Computed values

When the band of the symmetric N-H stretch of weakly hydrogen-bonded NH2 bonded to Si (one mode per cell) at the reacting site before the step N-H* + HfCl4 → N-HfCl3* + HCl on amorphous Si3N4 with 4.3 NH2/nm² and 4.3 NH/nm² (in-plane cell area of 1.2 nm²) is calculated with r²SCAN+rVV10 (remark: not checked against measurements; one small patch, and a learned potential made the glass), the infrared band strength per cell for out-of-plane polarisation is 3.2 km/mol.

We ran rev-vdW-DF2 on the band of the N-H stretch of NH bonded to N and Ru (one mode per cell) at the reacting site after the step O-Ru(EtCp)* + N2H4 → O-Ru(NHNH2)* + EtCpH (earlier: Ru(EtCp)(dmpd) binds at O-H and loses dmpd as Hdmpd; dmpd = 2,4-dimethylpentadienyl) on α-cristobalite SiO2(101) slab bearing 4.9 single silanols (≡Si-OH) per square nanometer of surface (in-plane cell area of 1.6 nm²) (remark: not checked against measurements; the product may have lower forms) and found that its infrared band strength per cell for out-of-plane polarisation is 5.2 km/mol.

When the band of the antisymmetric C-H stretch of CH3 bonded to Si (6 modes per cell) at the reacting site after the step O-H* + SiMe3(NMe2) → O-SiMe3* + HNMe2 on amorphous InGaZnO4 surface carrying 6.9 × 10¹⁴ OH/cm² (in-plane cell area of 1.2 nm²) is calculated with r²SCAN+rVV10 (remark: not checked against measurements; one small patch, and a learned potential made the glass; the product may have lower forms), the infrared band strength per cell for out-of-plane polarisation is 12 km/mol.

When the band of the antisymmetric As-H stretch of AsH2 bonded to Si (one mode per cell) at the reacting site after the step AsH3(g) → AsH2* + H* (at the two atoms of one dimer (bare Si and bare Si)) on clean Si0.75Ge0.25(001)-2×1 (2.4 nm² cell) is calculated with rev-vdW-DF2 (remark: not checked against measurements; the product may have lower forms), the infrared band strength per cell for out-of-plane polarisation is 3.8 km/mol.

We ran rev-vdW-DF2 on the band of the skeletal bend at N bonded to two C and two Ru (mixed with the Ru-C stretch of CH2 bonded to N and Ru; one mode per cell) at the reacting site after the step NMe2* → MeN=CH2* + H* (earlier: NMe2 is adsorbed alone) on Ru(0001) with no preadsorbed species (in-plane cell area of 1.0 nm²) (remark: not checked against measurements; the product may have lower forms) and found that its infrared band strength per cell for out-of-plane polarisation is 0.0 km/mol.

When the band of the O-H stretch of hydrogen-bonded OH bonded to two Al (one mode per cell) at the reacting site before the step O-H* + O-SiMe2(NMe2)* → (O)2SiMe2* + HNMe2 (earlier: SiMe2(NMe2)2 binds at O-H and loses NMe2 as HNMe2) on hydroxylated α-Al2O3(0001) surface with 15.3 bridging OH groups per nm² (in-plane cell area of 1.4 nm²) is calculated with GGA-PBEsol (remark: not checked against measurements; rough, from few k-points), the in-plane infrared intensity I_x + I_y per cell is 92 km/mol.

We ran rev-vdW-DF2 on the band of the umbrella of CH3 bonded to Pt (2 modes per cell) at the reacting site after the step Pt(MeCp)Me3 → Pt(MeCp)Me2* + Me* on Ir(111) with no preadsorbed species (in-plane cell area of 1.0 nm²) (remark: not checked against measurements; other bonds also changed, which the equation doesn't show; the product may have lower forms) and found that its infrared band strength per cell for out-of-plane polarisation is 6.9 km/mol.

We ran r²SCAN+rVV10 on the band of the bend of SiH bonded to three Si (2 modes per cell) beside the reacting site before the step H2O(g) → OH* + H* (at the two atoms of one dimer (bare Si and bare Ge)) on Si(001)-(2×1) surface terminated with hydrogen except at the reaction site (in-plane cell area of 2.4 nm²) (remark: not checked against measurements) and found that its infrared band strength per cell for out-of-plane polarisation is 0.2 km/mol.

We ran GGA-PBEsol on the band of the Si-O stretch of OH bonded to Si (the lower in wavenumber of 2 such; 6 modes per cell) at the reacting site before the step O-H* + Hf(NMe2)4 → O-Hf(NMe2)3* + HNMe2 on OH/4H-SiC(0001) (1 ML, Si on-top sites) (in-plane cell area of 1.0 nm²) (remark: not checked against measurements; an idealized termination; rough, from few k-points) and found that its in-plane infrared intensity I_x + I_y per cell is 120 km/mol.

We ran GGA-PBEsol on the band of the in-plane vibration of H bonded to three Mo (the lower in wavenumber of 2 such; one mode per cell) at the reacting site before the step C5H5* + H* → CpH (earlier: CpH dissociates at a bond to H) on Mo(110) with no preadsorbed species (in-plane cell area of 1.1 nm²) (remark: not checked against measurements) and found that its infrared band strength per cell for out-of-plane polarisation is 0.2 km/mol.

We ran GGA-PBEsol on the band of the Ge-Cl stretch of Cl bonded to Ge (one mode per cell) at the reacting site after the step MoO2Cl2 → MoO2Cl* + Cl* on bare Ge(100), with buckled dimers (p(2×2)) (1.3 nm² cell) (remark: not checked against measurements; the product may have lower forms; rough, from few k-points) and found that its in-plane infrared intensity I_x + I_y per cell is 16 km/mol.

We ran GGA-PBEsol on the band of the bend of OH bonded to two Hf (the 5th highest in wavenumber of 7 such; 2 modes per cell) at the reacting site after the step O-HfCl3* + H2O → O-HfCl2(OH)* + HCl (earlier: HfCl4 binds at O-H and loses Cl as HCl) on amorphous HfO2 surface carrying 6.7 × 10¹⁴ OH/cm² (in-plane cell area of 1.2 nm²) (remark: not checked against measurements; one small patch, and a learned potential made the glass; the product may have lower forms) and found that its infrared band strength per cell for out-of-plane polarisation is 120 km/mol.

We ran r²SCAN+rVV10 on the band of the P-P stretch of PH2 bonded to P (one mode per cell) at the reacting site after the step PH3(g) + H* → PH2* + H2(g) (at a surface P atom; with one H on each dimer) on In0.5Ga0.5P(001)-(2×2):H (in-plane cell area of 1.3 nm²) (remark: not checked against measurements; the product may have lower forms) and found that its infrared band strength per cell for out-of-plane polarisation is 0.1 km/mol.